DFT results

[r²SCAN+rVV10] orthorhombic La2CuTe [Cmcm, orthorhombic]: formation energy = -0.9 eV per atom
[r²SCAN shifted to the HSE06 gap] monoclinic Na2RuO3 [C2/m, monoclinic]: calculated onset above band gap = 0.07 eV, onset of direct absorption at 10 per μm = 2.21 eV, direct absorption at 589 nm = 0.00 per μm, efficiency of an ideal solar cell 0.5 μm thick by direct absorption = 17.8 %